First-principles data

Compound	Space group	System	Method	Remark	Result
stibioclaudetite (SbAsO$_3$)	-	tellurium atom occupying an antimony lattice site	HSE06	-	(+1/-1) transition level above the valence band 2.99 eV; (+1/-1) transition level below the conduction band 1.50 eV; (-1/-3) transition level above the valence band 3.59 eV; (-1/-3) transition level below the conduction band 0.91 eV
BaY$_2$PtO$_5$ (001) surface	P4/mbm, tetragonal	terminated by a half-occupied layer of O over Y$_2$O, from the bulk band edges	HSE06	-	ionization potential 6.6 eV
LaGaTe$_2$	P2$_1$/m, monoclinic	gallium vacancy defect, at the defect's most favorable μ limit	r2SCAN+rVV10 with HSE06 band edges	-	E$_{form}$ (E$_F$ at midgap) 0.27 eV
Zr$_{0.5}$Nb$_{0.5}$B$_2$	P6/mmm, hexagonal	disordered solid solution	r2SCAN	-	E$_{mix}$ 3.7 meV atom⁻¹; interaction parameter Ω 0.044 eV per shared site; mass per unit volume 6.47 g/cm^3; departure of the cell volume from Vegard's law (positive if larger) -0.2 %
ZnAl2S4 (110) surface	I-4	top layer a half-occupied layer of AlS2, then ZnAlS2	r2SCAN	-	average surface energy 0.81 J m-2; offset of occupied surface levels above the VB edge 1.17 eV; energy of the lowest unoccupied surface state below the CBM 0.12 eV; mean direction-averaged surface stress (tensile positive) 0.0 N/m
4H-SiC	P63mc	Cr on C's site, site 2a at 0 0 0.19	DD-RSH-CAM	further charges may be stable	E$_{ZPL}$ (hole capture, initial charge 0) 2.60 eV; relaxation energy for hole capture in charge state 0 0.37 eV; mean phonon energy E$_{ph}$ for capture of a hole by the 0 charge state 64 meV; lower bound on the electron–phonon coupling strength (Huang–Rhys S) for hole capture at defect charge 0 5.7; classical activation barrier to radiationless hole capture at a centre of charge 0 3.40 eV; PL peak position for radiative hole capture by the 0 charge state 2.24 eV
tetragonal scheelite BiVO4	I41/a	interstitial H	DD-RSH-CAM	-	(+1/0) donor level above the valence band 1.67 eV; (+1/0) donor level below the conduction band 2.23 eV
ordered GeTe$_{0.5}$Se$_{0.5}$ (10-14) surface	R-3m, rhombohedral	terminated by Ge$_2$TeSe over Ge$_2$TeSe, from the bulk band edges	HSE06	-	ionization potential 4.2 eV
YCu2Sn2	P4/nmm	(100) surface, ending in YCu2Sn2 over YCu2Sn2	r2SCAN	-	outward displacement of the outermost Y atoms relative to the slab centre -0.34 Å; outward displacement of the outermost Cu atoms relative to the slab centre -0.11 Å; outward displacement of the outermost Sn atoms relative to the slab centre 0.28 Å
θ-Al$_2$O$_3$	-	gallium atom occupying an aluminum lattice site paired with a magnesium atom occupying an aluminum lattice site	r2SCAN	-	(0/-1) acceptor level above the valence band 0.24 eV
Cu$_4$SiP$_8$	I4$_1$/a, tetragonal	phosphorus vacancy defect, on the 16f position with (x, y, z) = (0.15, 0.48, 0.1)	r2SCAN with HSE06 band edges	further charges may be stable	number of unpaired electrons in the 0 charge state 1; number of unpaired electrons in the -1 charge state 0.00; number of unpaired electrons in the -2 charge state 1; number of unpaired electrons in the -3 charge state 0.00
monoclinic ZrO2	P21/c	F on O's site next to Ga on Zr's site	PBE0	the host may rearrange around F_O–Ga_Zr(+2); the host may rearrange around Ga_Zr(+1)	binding energy E$_b$ for F$_\text{O}^{•}$ + Ga$_\text{Zr}^{•}$ -> (F$_\text{O}$–Ga$_\text{Zr}$)$^{••}$ (isolated defects minus complex) 0.06 eV
Pt$_2$Te$_3$	R-3m, rhombohedral	dilute limit of Si doping	r2SCAN+rVV10	it replaces Te	dissolution energy at saturation 1.42 eV; ΔV -2.3 Å³ per solute atom
C6H6AgNO3S	P21/c	Ag vacancy, in equilibrium with the phases into which the crystal would decompose	r2SCAN+rVV10 with HSE06 band edges	further charges may be stable	formation energy in the 0 charge state with the Fermi level at the valence band maximum 0.31 eV; formation energy in the -1 charge state with the Fermi level at the valence band maximum 1.85 eV
Sc$_{11}$Nb$_3$O$_{24}$	P1, triclinic	magnesium atom occupying a scandium lattice site, 1a position with (x, y, z) = (0.02, 0.8, 0.68)	DD-RSH-CAM	-	(+2/+1) double donor level above the valence band 1.46 eV; (+2/+1) double donor level below the conduction band 4.36 eV; (+1/0) donor level above the valence band 1.66 eV; (+1/0) donor level below the conduction band 4.15 eV; (0/-1) acceptor level above the valence band 1.78 eV; (0/-1) acceptor level below the conduction band 4.04 eV
Co$_2$Ga$_2$Ge	P-3m1, trigonal	neutral germanium vacancy defect, Ge-rich conditions	r2SCAN	ends as Co on Ge's site beside a vacancy of Co	energy of formation 1.2 eV